* Rh in Fm-3m, in compression along [110], other stresses relaxed: DFT (r2SCAN) (remark: past the first instability in r2SCAN) lateral strain ε_lat normal to the plane containing the load axis and [001] at 12% longitudinal compressive strain 1.0 %, lateral strain ε_lat normal to the plane containing the load axis and [001] at 14% longitudinal compressive strain 0.9 %, lateral strain ε_lat normal to the plane containing the load axis and [001] at 16% longitudinal compressive strain 0.2 %, lateral strain ε_lat normal to the plane containing the load axis and [001] at 17.3% longitudinal compressive strain 0.8 %, lateral strain ε_lat normal to the plane containing the load axis and [001] at 18% longitudinal compressive strain 1.2 %, lateral strain ε_lat normal to the plane containing the load axis and [001] at 18.5% longitudinal compressive strain 1.7 %
* Nb-Al compound NbAl₃ in I4/mmm, D022, uniaxial [001] tension under a fixed hydrostatic pressure of 4 GPa, all other stress components relaxed, stress and strain taken as increments from the hydrostatic state: DFT (r2SCAN) (remark: past the first instability in r2SCAN) lateral strain ε_lat parallel to [100] at 32.5% axial extension -2.2 %
* Ru in P6₃/mmc, ordered alloy with Re substituting for 1 of 16 Ru atoms, cell formula Ru₁₅Re, SG P-6m2, charge 0, tensile axis [0001], other σij = 0: DFT (r2SCAN) lateral strain ε_lat normal to the plane containing the load axis and [2-1-10] at 1% longitudinal tensile strain -0.2 %, lateral strain ε_lat normal to the plane containing the load axis and [2-1-10] at 2.5% longitudinal tensile strain -0.5 %, lateral strain ε_lat normal to the plane containing the load axis and [2-1-10] at 5% longitudinal tensile strain -1.0 %, lateral strain ε_lat normal to the plane containing the load axis and [2-1-10] at 7.5% longitudinal tensile strain -1.3 %, lateral strain ε_lat normal to the plane containing the load axis and [2-1-10] at 8.8% longitudinal tensile strain -1.5 %, lateral strain ε_lat normal to the plane containing the load axis and [2-1-10] at 10% longitudinal tensile strain -1.6 %
* Co-Al compound CoAl in Pm-3m, under [100] uniaxial compressive stress: DFT (r2SCAN) (remark: run without spin, though a magnetic state lies lower at the highest stress; past the first instability in r2SCAN) ε_trans along [010] at ε_axial = −20% 7.1 %, ε_trans along [010] at ε_axial = −22% 9.2 %, ε_trans along [010] at ε_axial = −24% 11.0 %, ε_trans along [010] at ε_axial = −26% 12.6 %, ε_trans along [010] at ε_axial = −28% 14.7 %, ε_trans along [010] at ε_axial = −30% 16.3 %
* CaO (calcium oxide) in Fm-3m, [110] tensile deformation with full transverse and shear relaxation: DFT (r2SCAN) (remark: past the first instability in r2SCAN) lateral strain ε_lat normal to the plane containing the load axis and [001] at 17.5% longitudinal tensile strain -1.4 %, lateral strain ε_lat normal to the plane containing the load axis and [001] at 20% longitudinal tensile strain -1.2 %, lateral strain ε_lat normal to the plane containing the load axis and [001] at 22.5% longitudinal tensile strain -1.0 %, lateral strain ε_lat normal to the plane containing the load axis and [001] at 25% longitudinal tensile strain -0.7 %, lateral strain ε_lat normal to the plane containing the load axis and [001] at 27.5% longitudinal tensile strain -0.3 %, lateral strain ε_lat normal to the plane containing the load axis and [001] at 30% longitudinal tensile strain 0.1 %
* Co in P6₃/mmc, [0001] tensile deformation with full transverse and shear relaxation: DFT (PBEsol) lateral strain ε_lat normal to the plane containing the load axis and [2-1-10] at 1% longitudinal tensile strain -0.2 %, lateral strain ε_lat normal to the plane containing the load axis and [2-1-10] at 2.5% longitudinal tensile strain -0.5 %, lateral strain ε_lat normal to the plane containing the load axis and [2-1-10] at 5% longitudinal tensile strain -0.9 %, lateral strain ε_lat normal to the plane containing the load axis and [2-1-10] at 7.5% longitudinal tensile strain -1.3 %, lateral strain ε_lat normal to the plane containing the load axis and [2-1-10] at 10% longitudinal tensile strain -1.6 %
* TiO₂ (titanium oxide) in I4₁/amd, anatase, tension in the [110] direction, remaining stresses allowed to relax: DFT (r2SCAN) (remark: past the first instability in r2SCAN) lateral strain ε_lat normal to the plane containing the load axis and [001] at 37.5% longitudinal tensile strain -8.2 %, lateral strain ε_lat normal to the plane containing the load axis and [001] at 40% longitudinal tensile strain -8.1 %, lateral strain ε_lat normal to the plane containing the load axis and [001] at 42.5% longitudinal tensile strain -8.0 %, lateral strain ε_lat normal to the plane containing the load axis and [001] at 45% longitudinal tensile strain -7.9 %, lateral strain ε_lat normal to the plane containing the load axis and [001] at 47.5% longitudinal tensile strain -7.6 %, lateral strain ε_lat normal to the plane containing the load axis and [001] at 50% longitudinal tensile strain -7.4 %
* ZrN (zirconium nitride) in Fm-3m, [221] tensile deformation with full transverse and shear relaxation: DFT (r2SCAN) lateral strain ε_lat normal to the plane containing the load axis and [1-10] at 15% longitudinal tensile strain -2.9 %, lateral strain ε_lat normal to the plane containing the load axis and [1-10] at 17.5% longitudinal tensile strain -3.4 %, lateral strain ε_lat normal to the plane containing the load axis and [1-10] at 20% longitudinal tensile strain -3.9 %, lateral strain ε_lat normal to the plane containing the load axis and [1-10] at 22.5% longitudinal tensile strain -4.4 %, lateral strain ε_lat normal to the plane containing the load axis and [1-10] at 25% longitudinal tensile strain -4.8 %, lateral strain ε_lat normal to the plane containing the load axis and [1-10] at 27.5% longitudinal tensile strain -5.3 %
* AlAs (aluminum arsenide) in F-43m, relaxed [111] tensile loading at a fixed hydrostatic pressure of 8 GPa, with the pressurized crystal as the stress and strain reference: DFT (r2SCAN) lateral strain ε_lat parallel to [1-10] at 15% axial extension -2.9 %, lateral strain ε_lat parallel to [1-10] at 17.5% axial extension -3.1 %, lateral strain ε_lat parallel to [1-10] at 20% axial extension -3.3 %, lateral strain ε_lat parallel to [1-10] at 22.5% axial extension -3.3 %, lateral strain ε_lat parallel to [1-10] at 25% axial extension -3.3 %
* TiN in Fm-3m, ordered alloy with Cr on 1 of 8 Ti sites, neutral Ti7CrN8 cell of symmetry Fm-3m, in tension along [100], other stresses relaxed: DFT (r2SCAN) (remark: the magnetic moment jumps along the path) lateral strain ε_lat normal to the plane containing the load axis and [010] at 1% longitudinal tensile strain -0.2 %, lateral strain ε_lat normal to the plane containing the load axis and [010] at 2.5% longitudinal tensile strain -0.4 %, lateral strain ε_lat normal to the plane containing the load axis and [010] at 5% longitudinal tensile strain -0.8 %, lateral strain ε_lat normal to the plane containing the load axis and [010] at 6.2% longitudinal tensile strain -1.0 %, lateral strain ε_lat normal to the plane containing the load axis and [010] at 7% longitudinal tensile strain -1.1 %
* Mo in Im-3m, ordered alloy with Sn on 1 of 16 Mo sites, neutral Mo15Sn cell of symmetry Pm-3m, in tension along [100], other stresses relaxed: DFT (r2SCAN) lateral strain ε_lat normal to the plane containing the load axis and [010] at 15% longitudinal tensile strain -4.6 %, lateral strain ε_lat normal to the plane containing the load axis and [010] at 17.5% longitudinal tensile strain -5.5 %
* BeSe (beryllium selenide) in F-43m, [110] tensile deformation with full transverse and shear relaxation: DFT (r2SCAN) lateral strain ε_lat normal to the plane containing the load axis and [001] at 15% longitudinal tensile strain -0.1 %, lateral strain ε_lat normal to the plane containing the load axis and [001] at 17.5% longitudinal tensile strain -0.2 %, lateral strain ε_lat normal to the plane containing the load axis and [001] at 20% longitudinal tensile strain -0.2 %, lateral strain ε_lat normal to the plane containing the load axis and [001] at 22.5% longitudinal tensile strain -0.2 %, lateral strain ε_lat normal to the plane containing the load axis and [001] at 25% longitudinal tensile strain -0.2 %, lateral strain ε_lat normal to the plane containing the load axis and [001] at 27.5% longitudinal tensile strain -0.2 %
* TiAl in P4/mmm, L10 structure, in tension along [100], other stresses relaxed: DFT (r2SCAN) (remark: run without spin, though a magnetic state lies lower at the highest stress) lateral strain ε_lat parallel to [010] at 1% axial extension -0.3 %, lateral strain ε_lat parallel to [010] at 2.5% axial extension -0.8 %, lateral strain ε_lat parallel to [010] at 5% axial extension -1.5 %, lateral strain ε_lat parallel to [010] at 7.5% axial extension -2.3 %, lateral strain ε_lat parallel to [010] at 10% axial extension -2.0 %, lateral strain ε_lat parallel to [010] at 12.5% axial extension -1.4 %
* CeO₂ (cerium oxide) in Fm-3m, CaF2 prototype, tensile axis ∥ [100], all other σij = 0: DFT (r2SCAN) (remark: run without spin, though a magnetic state lies lower at the highest stress; past the first instability in r2SCAN) lateral strain ε_lat normal to the plane containing the load axis and [010] at 7.5% longitudinal tensile strain -1.5 %, lateral strain ε_lat normal to the plane containing the load axis and [010] at 10% longitudinal tensile strain -1.9 %, lateral strain ε_lat normal to the plane containing the load axis and [010] at 12.5% longitudinal tensile strain -2.3 %, lateral strain ε_lat normal to the plane containing the load axis and [010] at 15% longitudinal tensile strain -2.6 %, lateral strain ε_lat normal to the plane containing the load axis and [010] at 17.5% longitudinal tensile strain -2.8 %, lateral strain ε_lat normal to the plane containing the load axis and [010] at 20% longitudinal tensile strain -3.0 %
* Ge in Fd-3m, ordered alloy with Mg substituting for 1 of 16 Ge atoms, cell formula Ge₁₅Mg, SG F-43m, charge 0, tensile axis [111], other σij = 0: DFT (r2SCAN) lateral strain ε_lat normal to the plane containing the load axis and [1-10] at 1% longitudinal tensile strain -0.2 %, lateral strain ε_lat normal to the plane containing the load axis and [1-10] at 2.5% longitudinal tensile strain -0.7 %, lateral strain ε_lat normal to the plane containing the load axis and [1-10] at 5% longitudinal tensile strain -1.3 %, lateral strain ε_lat normal to the plane containing the load axis and [1-10] at 7.5% longitudinal tensile strain -1.8 %, lateral strain ε_lat normal to the plane containing the load axis and [1-10] at 10% longitudinal tensile strain -2.1 %, lateral strain ε_lat normal to the plane containing the load axis and [1-10] at 12.5% longitudinal tensile strain -2.4 %
* Ta-Al compound TaAl₃ in I4/mmm, D0₂₂ type, tensile loading along [001] superimposed on 2 GPa hydrostatic tension held fixed, remaining stresses relaxed, stress and strain referred to the hydrostatically stretched state: DFT (r2SCAN) lateral strain ε_lat normal to the plane containing the load axis and [100] at 1% longitudinal tensile strain -0.1 %, lateral strain ε_lat normal to the plane containing the load axis and [100] at 2.5% longitudinal tensile strain -0.3 %, lateral strain ε_lat normal to the plane containing the load axis and [100] at 5% longitudinal tensile strain -0.6 %, lateral strain ε_lat normal to the plane containing the load axis and [100] at 7.5% longitudinal tensile strain -0.8 %, lateral strain ε_lat normal to the plane containing the load axis and [100] at 10% longitudinal tensile strain -1.0 %, lateral strain ε_lat normal to the plane containing the load axis and [100] at 12.5% longitudinal tensile strain -1.1 %
* HfB2 in P6/mmm, AlB2-type structure, in tension along [0001], other stresses relaxed: DFT (r2SCAN) lateral strain ε_lat parallel to [2-1-10] at 15% axial extension -2.0 %, lateral strain ε_lat parallel to [2-1-10] at 17.5% axial extension -2.2 %, lateral strain ε_lat parallel to [2-1-10] at 20% axial extension -2.4 %, lateral strain ε_lat parallel to [2-1-10] at 22.5% axial extension -2.6 %, lateral strain ε_lat parallel to [2-1-10] at 25% axial extension -2.7 %, lateral strain ε_lat parallel to [2-1-10] at 27.5% axial extension -2.8 %
* ZnO (zinc oxide) in P6₃mc, B4 phase, fixed isotropic pressure 8 GPa, tensile axis [2-1-10], all other stresses relaxed, hydrostatic state as the reference for stress and strain: DFT (r2SCAN) lateral strain ε_lat parallel to [0001] at 13.1% axial extension -5.1 %, lateral strain ε_lat parallel to [0001] at 13.8% axial extension -5.5 %, lateral strain ε_lat parallel to [0001] at 15% axial extension -6.5 %, lateral strain ε_lat parallel to [0001] at 17.5% axial extension -9.3 %
* Pt in Fm-3m, in tension along [111], other stresses relaxed: DFT (r2SCAN) (remark: a lower, probably false magnetic state was set aside; past the first instability in r2SCAN) lateral strain ε_lat parallel to [1-10] at 20% axial extension -4.2 %, lateral strain ε_lat parallel to [1-10] at 22.5% axial extension -4.4 %, lateral strain ε_lat parallel to [1-10] at 25% axial extension -4.6 %, lateral strain ε_lat parallel to [1-10] at 27.5% axial extension -4.8 %, lateral strain ε_lat parallel to [1-10] at 30% axial extension -5.0 %
* IrSi (iridium silicide) in Pnma, structure type MnP, lattice parameters b < a < c, [010] tensile test under uniaxial stress conditions: DFT (r2SCAN) (remark: past the first instability in r2SCAN) lateral strain ε_lat parallel to [100] at 17.5% axial extension -3.1 %, lateral strain ε_lat parallel to [100] at 20% axial extension -3.3 %, lateral strain ε_lat parallel to [100] at 22.5% axial extension -3.5 %, lateral strain ε_lat parallel to [100] at 25% axial extension -3.7 %, lateral strain ε_lat parallel to [100] at 26.1% axial extension -3.6 %, lateral strain ε_lat parallel to [100] at 27.5% axial extension -3.5 %